{"compound": "PdNiSi2", "space_group": "Pmn21", "system": "(100) surface, 8.5 Å film", "method": "revPBE", "remark": "doubtful: it includes the strain energy of another functional's geometry", "surface energy [J m-2]": 1.56}